At the PBEsol level, orthorhombic ordered Cd₀.₄Mg₀.₆S₀.₆Se₀.₄ (#44) (under biaxial strain of +1.6% in the (010) plane, other dimensions fixed) shows an electron effective mass of 0.18 m0.
According to rVV10, C2N2S2Se (Pnma) (+1.2% biaxial strain in the (001) plane) has an electron effective mass of 0.77 m0.
According to PBEsol, orthorhombic Ca₂CdPSb (#36) (remark: doubtful) has an electron effective mass of 0.28 m0.
At the LDA level, triclinic C₂₂H₂₄S₂ (#2) (at p = 1.5 GPa) shows an electron effective mass of 4.51 m0.
According to HSE06, orthorhombic NaAs₃O₄Br₂ (#38) has an electron effective mass of 0.43 m0.
At the PBEsol level, rhombohedral ordered Mg₀.₅Cd₀.₅Te (#160) shows an electron effective mass of 0.11 m0.
At the rev-vdW-DF2 level, monoclinic Na₂HgSnSSe₃ (#8) shows an electron effective mass of 0.13 m0.
According to r²SCAN+D3(BJ), triclinic C₉H₅N (#2) (remark: doubtful) has an electron effective mass of 2.09 m0.
According to GLLB-SC, CsCu2P (I41/amd) (at 2 GPa) has an electron effective mass of 0.50 m0.
At the r²SCAN+D4 level, monoclinic C₄H₃N₃ (#7) (remark: doubtful) shows an electron effective mass of 3.49 m0.
According to SCAN+rVV10, CdSnO2 (Pmm2) has an electron effective mass of 0.25 m0.
According to TASK, orthorhombic ordered Al₀.₆₂₅Ga₀.₃₇₅N (#21) (-0.75% uniaxial strain parallel to [100]) has an electron effective mass of 0.37 m0.
At the HSE06 level, MgHg2ZnTe4 (Pmm2) (-2% uniaxial strain along [001]) shows an electron effective mass of 0.08 m0.
At the r²SCAN+D4 level, monoclinic C₄H₁₁NO₂ (#14) (at p = 4.5 GPa) shows an electron effective mass of 1.18 m0.
According to PBEsol, triclinic Cu₃AgHf₂S₄Se₂ (#1) has an electron effective mass of 1.05 m0.
At the SG4 level, BaSr3Hf4O12 (Amm2) shows an electron effective mass of 0.58 m0.
According to GLLB-SC, monoclinic Ca₅N₂SeS (#8) has an electron effective mass of 0.37 m0.
According to r2SCAN, Ag4Cd2SnGeS8 (Pm) (at 3 GPa) has an electron effective mass of 0.16 m0.
At the TASK level, Ag2AlBiO4 (P2/m) shows an electron effective mass of 0.71 m0.
According to mBJ, cubic Sn₃P₄ (#215) (+0.8% isotropic strain within the (111) plane) has an electron effective mass of 0.25 m0.
According to r2SCAN, α-cadmium diphosphide (under biaxial strain of +2% in the (100) plane, other dimensions fixed) has an electron effective mass of 0.54 m0.
According to PBEsol, monoclinic ZnSiPAs (#9) has an electron effective mass of 0.34 m0.
According to mBJ, trigonal InSiO₃ (#162) (-1% uniaxial strain parallel to [1-100]) has an electron effective mass of 0.46 m0.
According to r2SCAN, rhombohedral SbAlO₃ (#160) has an electron effective mass of 0.41 m0.
According to PBEsol+D3(BJ), monoclinic SrClI (#12) (with the lattice vectors of CaClI) has an electron effective mass of 0.54 m0.
At the PBEsol level, tetragonal KAlSe₂ (#140) (-2.4% isotropic strain within the (001) plane) (remark: doubtful) shows an electron effective mass of 0.22 m0.
At the LDA level, triclinic C₁₆H₄Br₄N₄ (#2) (+3.6% isotropic strain within the (100) plane) shows an electron effective mass of 3.21 m0.
At the HSE06+D3 level, monoclinic C₄O₂Se₄ (#14) (under biaxial strain of +1.5% in the (010) plane, other dimensions fixed) shows an electron effective mass of 2.43 m0.
According to LDA, monoclinic InSbF₆ (#12) (-1.5% uniaxial strain parallel to [100]) has an electron effective mass of 0.51 m0.
According to optB88-vdW, Cu2TeI6 (R-3) (remark: doubtful) has an electron effective mass of 0.62 m0.
According to SCAN, monoclinic Mg₂Al₂MnS₆ (#12) has an electron effective mass of 0.60 m0.
According to PBEsol, triclinic Lu₃CuO₆ (#2) (-1.5% uniaxial strain parallel to [010]) (remark: doubtful: the gap is so narrow that the bands may be inverted) has an electron effective mass of 1.72 m0.